1. Cs$_2$ZnCl$_3$F$_2$ [Amm2]: hybrid DFT (HSE06) (remark: doubtful: the cell and its end members may not have kept one structure) energy of mixing from Cs2ZnF5 and Cs2ZnCl5 in the P4/mmm structure -19.96 meV/atom
2. Ga$_3$AlN$_3$Sb [R3m]: DFT (PBEsol) (remark: without LO-TO splitting) highest zone-center phonon 683 cm⁻¹
3. Nb$_3$V$_2$Cr [P2/m]: DFT (PBEsol) volume 15 Å³ per atom
4. A15 Cr$_3$Pt, at 1.5 GPa: hybrid DFT (HSE06) calculated band gap 0.0 eV
5. WTa2Ru5 [Fmm2]: PET-OMAD-S (machine-learned potential) volume 15 Å³ per atom
6. Ti$_3$PtZn$_2$ [P4mm]: DFT (PBEsol) volume 15 Å³ per atom
7. zinc-blende GaSb [F-43m]: hybrid DFT (HSE06) calculated smallest direct gap 0.795 eV; vs measured: band gap 0.7 eV (cubic, 300 K)
8. MgHgSn$_2$As$_3$P [P1]: vdW-DF2 lowest optical phonon at the zone centre (negative if imaginary) 34.30 cm⁻¹